1. bare Ta(110) surface, reaction Ru(EtCp)2 → Ru(EtCp)* + EtCp* (Ru(EtCp)2 = bis(ethylcyclopentadienyl)ruthenium), slab cell with a surface area of 1.23 nm²: rev-vdW-DF2//r2SCAN+rVV10 (remark: r2SCAN+rVV10 missed its lab check on barriers; a higher saddle may lie on the way) E<sub>TS</sub> relative to the separated reactants -3.17 eV
2. bare Mo(110) surface, tris(tert-butoxy)(hydroxy)silane adsorbed on a full inhibitor layer of (dimethylamino)trimethylsilane (bound by SiMe3(NMe2) → SiC5H14N* + ½ H2; 2.0 per nm²), less one molecule per cell,, 1.54 nm² periodic slab, gas held at 10 Pa: transition-state theory on r2SCAN+rVV10 (remark: not checked against measurements; with estimated vibrations) base-10 logarithm of the equilibrium fractional coverage of the intact adsorbate at 250 °C, without reactions -3.4
3. bare W(110) surface, reaction [C3H5O]* + MoCl5 → Cl* + [C3H5O]MoCl4 at a full inhibitor layer of acetone (bound by acetone → C3H5O* + ½ H2; 4.7 per nm²), slab cell with a surface area of 1.48 nm²: rev-vdW-DF2//r2SCAN+rVV10 (remark: not checked against measurements; the top may be a constrained point on the way into the layer) E<sub>TS</sub> relative to the separated reactants -0.20 eV
4. bare Rh(111) surface, reaction RuO4 → RuO3* + O*, slab cell with a surface area of 0.99 nm²: r2SCAN+rVV10 (remark: not checked against measurements; r2SCAN+rVV10's magnetism here may be an artefact) adsorbed-product state energy with respect to the isolated reactants (with annealing of the surface) -4.35 eV
5. bare Cu(110) surface, reaction [C6H6N]* + MoCl5 → Cl* + [C6H6N]MoCl4* at a full inhibitor layer of aniline (bound by aniline → C6H6N* + ½ H2; 3.7 per nm²), slab cell with a surface area of 1.08 nm²: optB88-vdW//r2SCAN+rVV10 (remark: not checked against measurements; a lower path may exist; an unconfirmed saddle; the adsorbed precursor is ionized, so this holds only at about one per cell) activation barrier from the adsorbed state 0.98 eV
6. OH-terminated amorphous Al<sub>2</sub>O<sub>3</sub> (7.2 OH nm⁻²), inhibitor layer of (3-aminopropyl)triethoxysilane (bound by APTES + H* → SiC7H18NO2* + C2H6O), slab cell with a surface area of 1.11 nm²: ωB97M-V//r2SCAN+rVV10 (remark: r2SCAN+rVV10 missed its lab check on layers' densities and losses; one more molecule would fit; one patch of a glass that a learned potential made; the slab has a lower form) differential reaction energy per molecule between coverages of 0 and 0.9 nm⁻² -2.23 eV
7. bare Pt(111), reaction [C5H4N]* + MoO2Cl2 → Cl* + [C5H4N]MoO2Cl* at a full inhibitor layer of pyridine (bound by pyridine → C5H4N* + ½ H2; 4.2 per nm²), 1.67 nm² cell, gas at 10 Pa: transition-state theory on optB88-vdW//r2SCAN+rVV10 (remark: not checked against measurements; an unconfirmed saddle; the adsorbed precursor is ionized, so this holds only at about one per cell; the product can fall back, so it assumes a further step that takes 1 s; with estimated vibrations) log10 of the net rate per site in s⁻¹ at 250 °C, ignoring competing reactions -18.0, log10 of the net rate per site in s⁻¹ at 400 °C, ignoring competing reactions -16.9, log10 of the net rate per site in s⁻¹ at 550 °C, ignoring competing reactions -16.2
8. AlN(0001), with NH2 on three in four of the top Al atoms and NH3 on the rest, carrying the product of N-H* + Ru(dmpd)2 → N-Ru(dmpd)* + Hdmpd, H2 adsorbed, slab cell with a surface area of 1.00 nm²: r2SCAN+rVV10 (remark: the polar slab has an unscreened field; the precursor's own reaction is doubtful; the reference surface relaxed to a lower form) minimum adsorbate–surface H–H distance 2.50 Å, net Bader charge on the adsorbed molecule 0.00 e
9. (NH<sub>2</sub> + H)/Si(100)-(2×1) (1 NH<sub>2</sub> and 1 H per dimer, all NH<sub>2</sub> on the same side of the row), reaction N-H* + Hf(MeCp)2Me(OMe) → N-Hf(MeCp)2Me* + MeOH (Hf(MeCp)2Me(OMe) = methoxo(methyl)bis(methylcyclopentadienyl)hafnium), slab cell with a surface area of 1.18 nm²: rev-vdW-DF2//r2SCAN+rVV10 (remark: r2SCAN+rVV10 missed its lab check on barriers; a lower path may exist) E<sub>TS</sub> relative to the separated reactants 0.37 eV
10. bare c-TaN(100) (distorted), MoO2Cl2 adsorbed on a full inhibitor layer of aniline (bound by aniline → C6H6N* + ½ H2; 3.9 per nm²), 1.54 nm² periodic slab, gas held at 10 Pa: transition-state theory on optB88-vdW//r2SCAN+rVV10 (remark: not checked against measurements; its electronic state is in doubt; the adsorbed precursor is ionized, so this holds only at about one per cell; the ideal slab's distortion is peculiar to this cell; with estimated vibrations) base-10 logarithm of the equilibrium fractional coverage of the intact adsorbate at 400 °C, without reactions -2.9
11. bare NiAl(110), reaction [C6H6N]* + MoO2Cl2 → Cl* + [C6H6N]MoO2Cl at a full inhibitor layer of aniline (bound by aniline → C6H6N* + ½ H2; 4.3 per nm²), 0.92 nm² cell, gas at 10 Pa: transition-state theory on rev-vdW-DF2//r2SCAN+rVV10 (remark: not checked against measurements; from a constrained structure, not a true saddle; the top may be a constrained point on the way into the layer; with estimated vibrations) log10[k(400 °C)/s⁻¹] for the adsorbed precursor state reacting 0.4
12. SiO<sub>2</sub>(101) (α-cristobalite, 4.9 Si-H/nm²), reaction Si-H* + Hf(NEtMe)4 → Si-NEtMe* + HfH(NEtMe)3 (Hf(NEtMe)4 = tetrakis(ethylmethylamido)hafnium), 1.63 nm² periodic slab, gas held at 10 Pa: transition-state theory on rev-vdW-DF2//r2SCAN+rVV10 (remark: this method missed its lab check on sticking probabilities; an unconfirmed saddle; with estimated vibrations) log10 of the net rate per site in s⁻¹ at 150 °C, ignoring competing reactions -7.7, log10 of the net rate per site in s⁻¹ at 250 °C, ignoring competing reactions -7.5, log10 of the net rate per site in s⁻¹ at 350 °C, ignoring competing reactions -7.2, log10 of the net rate per site in s⁻¹ at 450 °C, ignoring competing reactions -7.1
13. OH-terminated amorphous HfO<sub>2</sub> (6.7 OH nm⁻²), reaction C2F3O2* + H2O → CF3COOH + OH* at a full inhibitor layer of CF3COOH (bound by CF3COOH + OH* → C2O2F3* + H2O; 4.2 per nm²), slab cell with a surface area of 1.19 nm²: HSE06-D3(BJ)//r2SCAN+rVV10 (remark: r2SCAN+rVV10 missed its lab check on layers' densities and losses; a higher saddle may lie on the way; one patch of a glass that a learned potential made) activation barrier from the adsorbed state 1.67 eV, E<sub>TS</sub> relative to the separated reactants 0.54 eV
14. clean NiSi(010) facet (space group No. 62 in the Pnma setting, shortest lattice vector b), reaction Ru(EtCp)2 → Ru(EtCp)* + EtCp* (Ru(EtCp)2 = bis(ethylcyclopentadienyl)ruthenium) at a full inhibitor layer of aniline (bound by aniline → C6H6N* + H*; 2.7 per nm²), less one molecule per cell,, slab cell with a surface area of 1.13 nm²: rev-vdW-DF2//r2SCAN+rVV10 (remark: not checked against measurements; crowded by its periodic images; from a constrained structure, not a true saddle; the slab has a lower form) activation barrier from the adsorbed state 1.41 eV
15. amorphous MoO3 with 4.1 OH per nm² (a model of molybdenum's native oxide), carrying the product of O-H* + MoO2(acac)2 → O-MoO2(acac)* + Hacac, reaction MoO2(acac)* + H2 → MoHO(OH)(acac)*, 1.46 nm² periodic slab, gas held at 10 Pa: transition-state theory on optB88-vdW//r2SCAN+rVV10 (remark: not checked against measurements; a structure isn't fully relaxed; one patch of a glass that a learned potential made; the precursor's own reaction is doubtful; with estimated vibrations) log10[k(250 °C)/s⁻¹] for the adsorbed precursor state reacting -6.6
16. OH-terminated wz-CoO(0001), 5.7 bridge-bonded OH per nm², a model for cobalt's native oxide, reaction [C4H9S]* + MoCl5 → Cl* + [C4H9S]MoCl4 at a full inhibitor layer of butanethiol (bound by BuSH + OH* → C4H9S* + H2O; 5.7 per nm²), 1.40 nm² periodic slab, gas held at 10 Pa: transition-state theory on optB88-vdW//r2SCAN+rVV10 (remark: not checked against measurements; from a constrained structure, not a true saddle; its electronic state is in doubt; the top may be a constrained point on the way into the layer; this method nearly closes the oxide's gap; with estimated vibrations) log10[k(400 °C)/s⁻¹] for the adsorbed precursor state reacting -7.0, log10 of the reactive sticking coefficient at 400 °C -17.8
17. clean TiN(100), reaction C6H13S* + H2 → HexSH + H* at a full inhibitor layer of hexanethiol (bound by HexSH → C6H13S* + ½ H2; 5.6 per nm²), 1.78 nm² periodic slab, gas held at 10 Pa: transition-state theory on optB88-vdW//r2SCAN+rVV10 (remark: r2SCAN+rVV10 missed its lab check on layers' densities and losses; a higher saddle may lie on the way; with estimated vibrations) log10 of the net rate per site in s⁻¹ at 150 °C, ignoring competing reactions -20.2, log10 of the net rate per site in s⁻¹ at 250 °C, ignoring competing reactions -14.5, log10 of the net rate per site in s⁻¹ at 350 °C, ignoring competing reactions -10.6, log10 of the net rate per site in s⁻¹ at 450 °C, ignoring competing reactions -7.9
18. bare Ru(0001), full inhibitor layer of (tert-butyl)(dimethylamino)dimethylsilane (bound by SiMe2(tBu)(NMe2) → SiC8H20N* + ½ H2), 1.57 nm² cell, 1.9 molecules per nm²: rev-vdW-DF2//r2SCAN+rVV10 (remark: r2SCAN+rVV10 missed its lab check on layers' densities and losses) mean ΔE<sub>rxn</sub> per molecule -1.14 eV
19. Si<sub>0.5</sub>Ge<sub>0.5</sub>(100) with OH on the Si end and H on the Ge end of each dimer, placed on alternate sides of the row, reaction Ge-H* + MoO2Cl2 → Ge-(MoO2Cl2·H)*, slab cell with a surface area of 1.22 nm²: r2SCAN+rVV10 (remark: not checked against measurements; one random arrangement of the alloy) reaction energy to the adsorbed products, relative to the separated reactants -0.67 eV
20. OH-terminated amorphous InGaZnO<sub>4</sub> (6.9 OH nm⁻²), reaction O-H* + Hf(NEtMe)4 → O-Hf(NEtMe)3* + HNEtMe (Hf(NEtMe)4 = tetrakis(ethylmethylamido)hafnium), 2.33 nm² periodic slab, gas held at 10 Pa: transition-state theory on optB88-vdW//r2SCAN+rVV10 (remark: r2SCAN+rVV10 missed its lab check on sticking probabilities; includes a rearrangement of the surface; one patch of a glass that a learned potential made; other bonds change too; the adsorbed molecule has a nearly broken bond; the slab has a lower form) Arrhenius parameter E<sub>a</sub> for the rate constant from the adsorbed state at 250 °C 0.02 eV, log10[k(250 °C)/s⁻¹] for the adsorbed precursor state reacting 12.6
21. Ru(0001) surface covered by disordered RuO<sub>2</sub> with 3.8 OH/nm² (Ru native-oxide model), bis(ethylcyclopentadienyl)ruthenium adsorbed on a full inhibitor layer of pyridine (bound by pyridine → pyridine*; 1.9 per nm²), less one molecule per cell,, slab cell with a surface area of 1.57 nm²: r2SCAN+rVV10 (remark: not checked against measurements; one patch of a glass that a learned potential made) energy of molecular adsorption, with negative values meaning bound -1.42 eV
22. bare Ru(0001) vs. amorphous Si<sub>3</sub>N<sub>4</sub> with 4.3 F and 4.3 NH per nm², initial uptake of tricarbonyl(2,3-dimethylbutadiene)ruthenium with no inhibitor, under 10 Pa of precursor: transition-state theory on optB88-vdW//r2SCAN+rVV10 (no better than guessing on published processes) (remark: r2SCAN+rVV10 missed its lab check on sticking probabilities; first steps on ideal surfaces, not a film's selectivity; one patch of a glass that a learned potential made; the slab has a lower form; this approach missed its lab check on selectivity; uptake on Ru(0001) may be too high; uptake on fluorinated Si3N4 may be too high) log₁₀ of the Ru(0001)-to-fluorinated Si<sub>3</sub>N<sub>4</sub> uptake rate ratio at 150 °C 14.6, log₁₀ of the Ru(0001)-to-fluorinated Si<sub>3</sub>N<sub>4</sub> uptake rate ratio at 250 °C 12.7, log₁₀ of the Ru(0001)-to-fluorinated Si<sub>3</sub>N<sub>4</sub> uptake rate ratio at 350 °C 11.4
23. amorphous WO<sub>3</sub> with 4.1 OH/nm² (model of the native oxide on W), H2 adsorbed on a full inhibitor layer of trimethoxy(propyl)silane (bound by Si(nPr)(OMe)3 + H* → SiC5H13O2* + CH4O; 2.0 per nm²), 1.46 nm² periodic slab, gas held at 10 Pa: transition-state theory on r2SCAN+rVV10 (remark: this method missed its lab check on layers' densities and losses; one patch of a glass that a learned potential made) base-10 logarithm of the equilibrium fractional coverage of the intact adsorbate at 250 °C, without reactions -7.7
24. H-passivated Ge(100)-2×1 with each dimer atom bonded to one H, reaction Ge-H* + Hf(NMe2)4 → Ge-Hf(NMe2)3* + HNMe2 (Hf(NMe2)4 = tetrakis(dimethylamido)hafnium), slab cell with a surface area of 1.28 nm²: ωB97M-V//r2SCAN+rVV10 (remark: r2SCAN+rVV10 missed its lab check on barriers) activation barrier from the adsorbed state 0.54 eV, E<sub>TS</sub> relative to the separated reactants -0.27 eV
25. bare Co(0001) surface, reaction [C2H5O]* + MoCl5 → Cl* + [C2H5O]MoCl4* at a full inhibitor layer of ethanol (bound by EtOH → C2H5O* + ½ H2; 5.4 per nm²), 1.47 nm² periodic slab, gas held at 10 Pa: transition-state theory on rev-vdW-DF2//r2SCAN+rVV10 (remark: not checked against measurements; from a constrained structure, not a true saddle; its electronic state is in doubt; the adsorbed precursor is ionized, so this holds only at about one per cell; the product can fall back, so it assumes a further step that takes 1 s; the rate leaves out the wait in a deeper state, so may be far too fast; the separated products may be too high; the top may be a constrained point on the way into the layer; with estimated vibrations) log10 of the net rate per site in s⁻¹ at 250 °C, ignoring competing reactions -4.7, log10 of the net rate per site in s⁻¹ at 400 °C, ignoring competing reactions -6.4, log10 of the net rate per site in s⁻¹ at 550 °C, ignoring competing reactions -7.8
26. bare C54-TiSi2(001), MoO2Cl2 adsorbed on a full inhibitor layer of butylphosphonic acid (bound by BuPO3H2 → PC4H10O3* + H*; 3.8 per nm²), less one molecule per cell,, 1.57 nm² cell: transition-state theory on r2SCAN+rVV10 (remark: not checked against measurements; the slab has a lower form; with estimated vibrations) Arrhenius activation energy for molecular desorption (400 °C) 1.44 eV, log10 of the frequency factor for molecular desorption in s⁻¹ at 400 °C 17.9, lg(k<sub>des</sub>/s⁻¹), molecular desorption, T = 250 °C 4.0, lg(k<sub>des</sub>/s⁻¹), molecular desorption, T = 400 °C 7.1, lg(k<sub>des</sub>/s⁻¹), molecular desorption, T = 550 °C 9.1
27. Cu<sub>2</sub>O(100) with 5.6 bridging OH/nm² (model of native copper oxide), H2O adsorbed on a full inhibitor layer of ethanol (bound by EtOH + OH* → C2H5O* + H2O; 5.6 per nm²), slab cell with a surface area of 1.43 nm²: r2SCAN+rVV10 change in the cell's dipole moment on adsorption (positive if its positive end points outward) -0.19 e Å, shift in the adsorption energy due to zero-point vibrations 0.08 eV, harmonic-limit adsorption entropy at 250 °C, 1 bar -130 J/(mol K)
28. GaN(0001) with 0.75 ML OH + 0.25 ML H<sub>2</sub>O on the surface Ga atoms, reaction O-H* + Ru(tmm)(CO)3 → O-Ru(CO)3(tmm·H)* (Ru(tmm)(CO)3 = tricarbonyl(trimethylenemethane)ruthenium), 1.05 nm² periodic slab, gas held at 10 Pa: transition-state theory on ωB97M-V//r2SCAN+rVV10 (remark: r2SCAN+rVV10 missed its lab check on sticking probabilities; includes a surface proton's move; other bonds change too; the polar slab has an unscreened field; the slab has a lower form; with estimated vibrations) log10 of the rate constant of the reverse reaction in s⁻¹ at 250 °C 4.8
29. clean Ge(100)-p(2×2) with buckled dimers vs. amorphous SiO<sub>2</sub> with 4.1 OH/nm², initial uptake of (tert-butyl)phosphine with no inhibitor, under 10 Pa of precursor: transition-state theory on r2SCAN+rVV10 (no better than guessing on published processes) (remark: this method missed its lab check on sticking probabilities; first steps on ideal surfaces, not a film's selectivity; one patch of a glass that a learned potential made; the limits are for a further step that takes 1 s or no time; the slab has a lower form; this approach missed its lab check on selectivity; uptake on SiO2 may be too low; uptake on bare Ge may be too low) lower bound of the common logarithm of the bare Ge to SiO<sub>2</sub> uptake-rate ratio at T = 400 °C 14.0, lower bound of the common logarithm of the bare Ge to SiO<sub>2</sub> uptake-rate ratio at T = 500 °C 10.6, lower bound of the common logarithm of the bare Ge to SiO<sub>2</sub> uptake-rate ratio at T = 600 °C 8.1, upper limit of log10 selectivity (ratio of uptake rates) for bare Ge over SiO<sub>2</sub> at 400 °C 20.4, upper limit of log10 selectivity (ratio of uptake rates) for bare Ge over SiO<sub>2</sub> at 500 °C 18.1, upper limit of log10 selectivity (ratio of uptake rates) for bare Ge over SiO<sub>2</sub> at 600 °C 16.2